Crystal	Space group	Case	Theory	Remark	Work function Φ [eV]	experiment
HfNbC2	P-6m2	(11-20) slab, film thickness 6.4 Å	GGA-PBE	-	3.71	-
SnMoS4	Cm	sheet, 2 layers	LDA	-	5.97	-
copper chromium disulfide (CuCrS2)	R3m	(11-20) slab, film thickness 3.5 Å	GGA-PBEsol	-	4.84	-
tungsten monocarbide (WC)	P63mc	(11-20) slab, film thickness 9.4 Å	r²SCAN	-	4.54	WC (P-6m2): work function 4.3 eV (approximate value)
Ag2GaSn	P-6m2	(11-20) surface, 8.1 Å film	GGA-PBE	-	4.13	-
TiTaNbC3	I4mm	(110) slab, film thickness 4.4 Å	LDA	-	3.66	-
AlCu	P-6m2	(11-20) slab, film thickness 5.5 Å	r²SCAN	-	4.10	-
TiNiSi4	R-3m	(11-20) slab, film thickness 7.3 Å	GGA-PBEsol	-	4.59	-
Ni6AuCu2Sn3	P-3m1	(10-10) surface, 3.6 Å film	GGA-PBEsol	-	4.48	-
IrPtGe2	Pmn21	(010) slab, film thickness 11.0 Å	GGA-PBE	-	4.80	-
Fe	-	(111) film, about 12 Å thick, with Mn for the outermost Fe	GGA-PBEsol	-	3.95	-
delta1-molybdenum mononitride	-	(11-20) slab, film thickness 8.6 Å	GGA-PBE	-	4.34	MoN (phase not stated): work function 5.33 eV (capacitor top electrode material)
As	-	Te substituting for As in a sheet, under +2% of biaxial strain in its plane, 1 in 32	LDA	doubtful	4.18	-
B2 IrAl	-	(110) slab, film thickness 19.0 Å	GGA-PBE	-	4.88	-
NbWGe2Si2	Amm2	(010) slab, film thickness 9.4 Å	GGA-PBEsol	-	4.29	-
TiVSi4	F222	(110) slab, film thickness 8.1 Å	GGA-PBE	-	4.13	-
WC-type vanadium(III) nitride	-	(11-20) slab, film thickness 6.8 Å	WC	-	3.85	VN (Fm-3m): work function 3.56 eV
BaMn2P2	I4/mmm	(101) surface, 7.3 Å film	GGA-PBE	-	3.83	-
NiTeSe	P3m1	(11-20) slab, film thickness 7.4 Å	revPBE	-	4.54	-
SnMgO2	P4/nmm	(100) slab, film thickness 4.7 Å	PBE+D3	-	4.46	-
Ti2MnCo	P4/mmm	(110) slab, film thickness 8.3 Å	GGA-PBE	doubtful	4.29	-
PtSTe	P3m1	(11-20) slab, film thickness 7.7 Å	GGA-PBE	-	5.03	-
Pb	-	(0001) film, about 15 Å thick	r²SCAN	-	3.81	-
C54 titanium disilicide	Fddd	(001) slab, film thickness 4.3 Å	LDA	-	4.21	TiSi2 (Fddd): work function 3.95 eV